First-principles data

Compound	Symmetry	System	Theory	Remark	Result
TiTaCo₃Al₃	Pmm2	-	MACE-MPA-0 (machine-learned potential)	-	lowest optical-branch frequency at the BZ center (negative for an imaginary mode) 41.32 cm-1
PtPdAu₆	P4/mmm	-	MACE-MPA-0 (machine-learned potential)	-	K_0 149 GPa
HfSiS	P4/nmm	+2% (001) biaxial strain, out-of-plane dimension fixed	MACE-MPA-0 (machine-learned potential)	-	elastic strain energy 14.61 meV atom⁻¹; mean in-plane stress (negative in compression) 6.698 GPa
AlB5N6	Cm	+1.6% biaxial strain in the (001) plane	LDA	doubtful	hole effective mass (harmonic mean over directions) 1.143 m_0